Computed values

When a neutral missing Ca atom (site 1 of 3) in orthorhombic Ca5Ga3 (space group Fmmm, #69) (32-atom supercell) is calculated with r²SCAN (remark: doubtful: the average over energy may be far from the value at the Fermi level itself, and can even change the other way), the D(E) averaged from about 0.4 eV below to about 0.4 eV above EF is 0.738 states/eV per atom.

We ran r²SCAN on tetragonal Ni2C (space group I4/mcm, #140) and found that its D(E) averaged from about 0.4 eV below to about 0.4 eV above EF is 0.488 states/eV per atom.